Simulation summary

According to r2SCAN, YCuW2O8 (No. 13) has a root-mean-square displacement of tungsten atoms along a at 298 K of 0.072 Å, a W rms displacement from equilibrium along b, ⟨u_b²⟩^(1/2), at 298 K of 0.083 Å, an rms displacement of W along c at 298 K of 0.076 Å, a root-mean-square displacement of oxygen atoms along a at 298 K of 0.098 Å, an O rms displacement from equilibrium along b, ⟨u_b²⟩^(1/2), at 298 K of 0.107 Å and an rms displacement of O along c at 298 K of 0.097 Å.
At the r2SCAN level, olivine Er2ZnS4 shows a root-mean-square displacement of sulfur atoms along a at 298 K of 0.096 Å, a S rms displacement from equilibrium along b, ⟨u_b²⟩^(1/2), at 298 K of 0.096 Å and an rms displacement of S along c at 298 K of 0.093 Å.
According to r²SCAN+rVV10, SiTe2 (P21/c) has a root-mean-square displacement of silicon atoms along a at 298 K of 0.150 Å, a Si rms displacement from equilibrium along b, ⟨u_b²⟩^(1/2), at 298 K of 0.134 Å, an rms displacement of Si along c at 298 K of 0.126 Å, a root-mean-square displacement of tellurium atoms along a at 298 K of 0.159 Å, a Te rms displacement from equilibrium along b, ⟨u_b²⟩^(1/2), at 298 K of 0.142 Å and an rms displacement of Te along c at 298 K of 0.148 Å.
At the r2SCAN level, Ba3Si6O12N2 (No. 147) shows an rms displacement of Ba along c at 298 K of 0.095 Å, an rms vibrational amplitude of barium in a direction perpendicular to c at 298 K of 0.096 Å, an rms displacement of Si along c at 298 K of 0.073 Å, an rms vibrational amplitude of silicon in a direction perpendicular to c at 298 K of 0.065 Å, an rms displacement of O along c at 298 K of 0.086 Å and an rms vibrational amplitude of oxygen in a direction perpendicular to c at 298 K of 0.093 Å.
At the r²SCAN+U level, SrCo2(AsO4)2 (R-3) shows an rms displacement of Sr along c at 298 K of 0.119 Å, an rms vibrational amplitude of strontium in a direction perpendicular to c at 298 K of 0.149 Å, an rms displacement of Co along c at 298 K of 0.097 Å, an rms vibrational amplitude of cobalt in a direction perpendicular to c at 298 K of 0.070 Å, an rms displacement of As along c at 298 K of 0.081 Å and an rms vibrational amplitude of arsenic in a direction perpendicular to c at 298 K of 0.069 Å.
According to r²SCAN+rVV10, Cs2Rb2ZnAs2 (No. 166) has an rms displacement of As along c at 298 K of 0.158 Å and an rms vibrational amplitude of arsenic in a direction perpendicular to c at 298 K of 0.183 Å.
According to r2SCAN, NaCaLaH6 (No. 143) has an rms displacement of Na along c at 298 K of 0.345 Å, an rms vibrational amplitude of sodium in a direction perpendicular to c at 298 K of 0.126 Å, an rms displacement of Ca along c at 298 K of 0.100 Å, an rms vibrational amplitude of calcium in a direction perpendicular to c at 298 K of 0.094 Å, an rms displacement of La along c at 298 K of 0.068 Å and an rms vibrational amplitude of lanthanum in a direction perpendicular to c at 298 K of 0.092 Å.
At the r2SCAN level, Sr4NF5 (Immm) shows a root-mean-square displacement of fluorine atoms along a at 298 K of 0.103 Å, a F rms displacement from equilibrium along b, ⟨u_b²⟩^(1/2), at 298 K of 0.119 Å and an rms displacement of F along c at 298 K of 0.132 Å.
At the r2SCAN level, X2-LSO shows a root-mean-square displacement of lutetium atoms along a at 298 K of 0.066 Å, a Lu rms displacement from equilibrium along b, ⟨u_b²⟩^(1/2), at 298 K of 0.069 Å, an rms displacement of Lu along c at 298 K of 0.064 Å, a root-mean-square displacement of silicon atoms along a at 298 K of 0.062 Å, a Si rms displacement from equilibrium along b, ⟨u_b²⟩^(1/2), at 298 K of 0.061 Å and an rms displacement of Si along c at 298 K of 0.068 Å.
At the r2SCAN level, Zr2RuPtBi2 (No. 122) shows an rms displacement of Zr along c at 298 K of 0.068 Å, an rms vibrational amplitude of zirconium in a direction perpendicular to c at 298 K of 0.068 Å, an rms displacement of Ru along c at 298 K of 0.066 Å, an rms vibrational amplitude of ruthenium in a direction perpendicular to c at 298 K of 0.067 Å, an rms displacement of Pt along c at 298 K of 0.070 Å and an rms vibrational amplitude of platinum in a direction perpendicular to c at 298 K of 0.069 Å.
At the r2SCAN level, InAlN2 (No. 33) shows a root-mean-square displacement of nitrogen atoms along a at 298 K of 0.066 Å, a N rms displacement from equilibrium along b, ⟨u_b²⟩^(1/2), at 298 K of 0.066 Å and an rms displacement of N along c at 298 K of 0.067 Å.
According to r2SCAN, CuSbF7 (No. 74) has a root-mean-square displacement of fluorine atoms along a at 298 K of 0.169 Å, a F rms displacement from equilibrium along b, ⟨u_b²⟩^(1/2), at 298 K of 0.190 Å and an rms displacement of F along c at 298 K of 0.193 Å.
According to r2SCAN, Ba3ZrF10 (No. 63) has a root-mean-square displacement of fluorine atoms along a at 298 K of 0.114 Å, a F rms displacement from equilibrium along b, ⟨u_b²⟩^(1/2), at 298 K of 0.136 Å and an rms displacement of F along c at 298 K of 0.133 Å.
At the r2SCAN level, La4Ga6O15 (No. 46) shows a root-mean-square displacement of oxygen atoms along a at 298 K of 0.104 Å, an O rms displacement from equilibrium along b, ⟨u_b²⟩^(1/2), at 298 K of 0.100 Å and an rms displacement of O along c at 298 K of 0.089 Å.
At the r²SCAN+rVV10 level, Ba3SrCa2Te6 (C2/m) shows a root-mean-square displacement of barium atoms along a at 298 K of 0.111 Å, a Ba rms displacement from equilibrium along b, ⟨u_b²⟩^(1/2), at 298 K of 0.108 Å, an rms displacement of Ba along c at 298 K of 0.111 Å, a root-mean-square displacement of strontium atoms along a at 298 K of 0.109 Å, a Sr rms displacement from equilibrium along b, ⟨u_b²⟩^(1/2), at 298 K of 0.107 Å and an rms displacement of Sr along c at 298 K of 0.106 Å.
According to r²SCAN+rVV10, zinc telluride (ZnTe) (No. 181) has an rms displacement of Zn along c at 298 K of 0.142 Å, an rms vibrational amplitude of zinc in a direction perpendicular to c at 298 K of 0.134 Å, an rms displacement of Te along c at 298 K of 0.125 Å and an rms vibrational amplitude of tellurium in a direction perpendicular to c at 298 K of 0.105 Å.
At the r²SCAN+rVV10 level, AgHg2AlTe4 (I-42m) shows an rms displacement of Te along c at 298 K of 0.140 Å and an rms vibrational amplitude of tellurium in a direction perpendicular to c at 298 K of 0.140 Å.
According to r2SCAN, Ba4SrF10 (No. 87) has an rms displacement of Ba along c at 298 K of 0.089 Å, an rms vibrational amplitude of barium in a direction perpendicular to c at 298 K of 0.090 Å, an rms displacement of Sr along c at 298 K of 0.090 Å, an rms vibrational amplitude of strontium in a direction perpendicular to c at 298 K of 0.090 Å, an rms displacement of F along c at 298 K of 0.112 Å and an rms vibrational amplitude of fluorine in a direction perpendicular to c at 298 K of 0.112 Å.
According to r²SCAN+rVV10, Cs2AgNbS4 (Fddd) has a root-mean-square displacement of niobium atoms along a at 298 K of 0.099 Å, a Nb rms displacement from equilibrium along b, ⟨u_b²⟩^(1/2), at 298 K of 0.133 Å, an rms displacement of Nb along c at 298 K of 0.138 Å, a root-mean-square displacement of sulfur atoms along a at 298 K of 0.132 Å, a S rms displacement from equilibrium along b, ⟨u_b²⟩^(1/2), at 298 K of 0.165 Å and an rms displacement of S along c at 298 K of 0.167 Å.
At the r²SCAN+U level, Ag2CuFeF7 (No. 15) shows a root-mean-square displacement of silver atoms along a at 298 K of 0.136 Å, an Ag rms displacement from equilibrium along b, ⟨u_b²⟩^(1/2), at 298 K of 0.155 Å, an rms displacement of Ag along c at 298 K of 0.150 Å, a root-mean-square displacement of copper atoms along a at 298 K of 0.099 Å, a Cu rms displacement from equilibrium along b, ⟨u_b²⟩^(1/2), at 298 K of 0.107 Å and an rms displacement of Cu along c at 298 K of 0.101 Å.
According to r²SCAN+rVV10, Sc4Te5Se (No. 12) has a root-mean-square displacement of selenium atoms along a at 298 K of 0.089 Å, a Se rms displacement from equilibrium along b, ⟨u_b²⟩^(1/2), at 298 K of 0.088 Å and an rms displacement of Se along c at 298 K of 0.092 Å.
At the r2SCAN level, Mn2SnS4 (Cmmm) shows a root-mean-square displacement of sulfur atoms along a at 298 K of 0.092 Å, a S rms displacement from equilibrium along b, ⟨u_b²⟩^(1/2), at 298 K of 0.089 Å and an rms displacement of S along c at 298 K of 0.089 Å.
According to r²SCAN+rVV10, Ca4Se3S (No. 13) has a root-mean-square displacement of calcium atoms along a at 298 K of 0.093 Å, a Ca rms displacement from equilibrium along b, ⟨u_b²⟩^(1/2), at 298 K of 0.093 Å, an rms displacement of Ca along c at 298 K of 0.093 Å, a root-mean-square displacement of selenium atoms along a at 298 K of 0.088 Å, a Se rms displacement from equilibrium along b, ⟨u_b²⟩^(1/2), at 298 K of 0.087 Å and an rms displacement of Se along c at 298 K of 0.088 Å.
According to r²SCAN+U, γ-manganese dioxide (No. 12) has a root-mean-square displacement of manganese atoms along a at 298 K of 0.051 Å, a Mn rms displacement from equilibrium along b, ⟨u_b²⟩^(1/2), at 298 K of 0.048 Å, an rms displacement of Mn along c at 298 K of 0.057 Å, a root-mean-square displacement of oxygen atoms along a at 298 K of 0.068 Å, an O rms displacement from equilibrium along b, ⟨u_b²⟩^(1/2), at 298 K of 0.060 Å and an rms displacement of O along c at 298 K of 0.070 Å.